First-principles data

| Formula | System | Functional | Result |
|---|---|---|---|
| gas-phase reaction SiCl3(CH2CH2CH3) + Si(O)(OSiH3)3 → SiCl3(CH2CH2CH2) + Si(OH)(OSiH3)3 | second reactant: a molecular model of a non-bridging oxygen, which is an Si-O radical; surface modeled: silica | ωB97M-V//ωB97X-D3(BJ) | Eckart tunneling factor at the highest transition state (100 °C) 1; Eckart tunneling factor at the highest transition state (200 °C) 1; Eckart tunneling factor at the highest transition state (300 °C) 1; Eckart tunneling factor at the highest transition state (400 °C) 1 |
| Si(100) 2×1 with both atoms of every dimer bearing one H, and Cl in place of 5.1 H per nm² | periodic surface cell, 1.18 nm² in area | r2SCAN+rVV10 | mean Bader charge (added Cl bonded to 1 Si) -0.76 e; mean Cl-Si bond length (added Cl bonded to 1 Si) 2.064 Å |